{"formula": "Y4C5", "sg": "Pbam", "case": "r2SCAN structure, axes c < a < b", "xc": "HSE", "resistivity–mean free path product for transport along a, constant-λ approximation [×10⁻¹⁶ Ω m²]": 26.7, "ρλ along the b axis at constant λ [×10⁻¹⁶ Ω m²]": 25.6, "ρλ along the c axis at constant λ [×10⁻¹⁶ Ω m²]": 16.1, "ρλ product (constant mean free path, from the direction-averaged conductivity) [×10⁻¹⁶ Ω m²]": 21.6}
{"formula": "calcium iridium silicide (Ca3Ir4Si4)", "sg": "I-43m", "case": "r2SCAN-relaxed structure", "xc": "LAK", "resistivity–mean free path product, constant-λ approximation [×10⁻¹⁶ Ω m²]": 33.2}
{"formula": "Lu-Ir compound Lu5Ir2", "sg": "C2/c", "case": "relaxed using the r2SCAN functional, b the shortest axis and a the longest", "xc": "GGA-PBEsol", "ρλ product (constant mean free path, from the direction-averaged conductivity) [×10⁻¹⁶ Ω m²]": 28.9}
{"formula": "Hf-Cu-Pb compound Hf5CuPb3", "sg": "P63/mcm", "case": "r2SCAN-relaxed structure", "xc": "GGA-PBEsol", "resistivity–mean free path product for transport along a, constant-λ approximation [×10⁻¹⁶ Ω m²]": 37.7, "ρλ along the c axis at constant λ [×10⁻¹⁶ Ω m²]": 9.51, "ρλ product (constant mean free path, from the direction-averaged conductivity) [×10⁻¹⁶ Ω m²]": 19.0}
{"formula": "LuPdIn", "sg": "P-62m", "case": "r2SCAN structure", "xc": "r²SCAN", "resistivity–mean free path product for transport along a, constant-λ approximation [×10⁻¹⁶ Ω m²]": 22.7, "ρλ along the c axis at constant λ [×10⁻¹⁶ Ω m²]": 9.12, "ρλ product (constant mean free path, from the direction-averaged conductivity) [×10⁻¹⁶ Ω m²]": 15.2}
{"formula": "NiSi2", "sg": "Fm-3m", "xc": "r²SCAN", "remark": "not checked against measurements", "resistivity–mean free path product, constant-λ approximation [×10⁻¹⁶ Ω m²]": 13.8}
{"formula": "barium copper phosphide (BaCu2P4)", "sg": "Fddd", "case": "r2SCAN-optimized geometry with lattice parameters a < b < c", "xc": "LAK", "resistivity–mean free path product for transport along a, constant-λ approximation [×10⁻¹⁶ Ω m²]": 159, "ρλ along the b axis at constant λ [×10⁻¹⁶ Ω m²]": 138, "ρλ along the c axis at constant λ [×10⁻¹⁶ Ω m²]": 145, "ρλ product (constant mean free path, from the direction-averaged conductivity) [×10⁻¹⁶ Ω m²]": 147}
{"formula": "Y-Rh-Sn compound Y2Rh3Sn5", "sg": "Cmc21", "case": "at the r2SCAN equilibrium geometry, lattice constants ordered a < c < b", "xc": "HSE", "resistivity–mean free path product for transport along a, constant-λ approximation [×10⁻¹⁶ Ω m²]": 10.6, "ρλ along the b axis at constant λ [×10⁻¹⁶ Ω m²]": 101, "ρλ along the c axis at constant λ [×10⁻¹⁶ Ω m²]": 36.7, "ρλ product (constant mean free path, from the direction-averaged conductivity) [×10⁻¹⁶ Ω m²]": 22.8}
{"formula": "TiNi2Cu", "sg": "Pmmn", "case": "with the a axis shorter than b", "xc": "r2SCAN+SOC", "remark": "not checked against measurements", "resistivity–mean free path product for transport along a, constant-λ approximation [×10⁻¹⁶ Ω m²]": 9.05, "ρλ along the b axis at constant λ [×10⁻¹⁶ Ω m²]": 10.2, "ρλ along the c axis at constant λ [×10⁻¹⁶ Ω m²]": 22.1, "direction-averaged ρ₀λ product (constant mean free path approximation) [×10⁻¹⁶ Ω m²]": 11.8}
{"formula": "calcium platinum antimonide (CaPtSb)", "sg": "Pnma", "case": "geometry optimized at the r²SCAN level, axis convention b < a < c", "xc": "r²SCAN", "resistivity–mean free path product for transport along a, constant-λ approximation [×10⁻¹⁶ Ω m²]": 27.1, "ρλ along the b axis at constant λ [×10⁻¹⁶ Ω m²]": 12.6, "ρλ along the c axis at constant λ [×10⁻¹⁶ Ω m²]": 24.8, "ρλ product (constant mean free path, from the direction-averaged conductivity) [×10⁻¹⁶ Ω m²]": 19.1}
{"formula": "C15b AuBe5", "case": "r2SCAN-relaxed structure", "xc": "LAK", "resistivity–mean free path product, constant-λ approximation [×10⁻¹⁶ Ω m²]": 13.4}
{"formula": "CsCl-type NiBe", "xc": "RPBE", "remark": "not checked against measurements; the lattice has imaginary phonons at 295 K in one or more functionals", "resistivity–mean free path product, constant-λ approximation [×10⁻¹⁶ Ω m²]": 7.32}